Calculated properties

Within r²SCAN ΔSCF, a Ga atom (with a share of the trapped electrons; neighbours O at 1.85, 1.91 and 1.98 Å; nearest metal Ga at 2.44 Å; 4.99 Å from the defect) at interstitial H (charge -1; as a hydroxyl; nearest metals Ga at 2.6 Å, Ga at 2.6 Å, Ga at 2.7 Å, Ga at 2.8 Å and Ga at 3.0 Å) in indium gallium oxide (amorphous, 1 In per 5 Ga) (remark: not checked against measurements; a learned potential made the glass; metals trap two of the electrons, and in HSE06 such forms are almost never as stable as charge +1; includes a lasting rearrangement of the glass; without the cell's charged background, about 0.2 eV higher per unit of positive charge) is found to have a ΔBE(Ga 2p) relative to the Ga mean in the defect-free film of -0.08 eV.
Within HISS, C on O's site next to P on Si's site in α-quartz SiO2 (P3221) (net spin 1 μB at charge 0 and 0 μB at charge -1) (remark: such values missed their lab check) is found to have a relaxation energy in charge state 0, from the equilibrium geometry of charge state -1 of 1.28 eV, a S (q = 0, from the q = -1 geometry) of 23, an effective phonon energy ħΩ in charge state 0, along the 0/-1 configuration coordinate of 47 meV, a relaxation energy in charge state -1, from the equilibrium geometry of charge state 0 of 1.28 eV, a S (q = -1, from the q = 0 geometry) of 22 and an effective phonon energy ħΩ in charge state -1, along the 0/-1 configuration coordinate of 49 meV.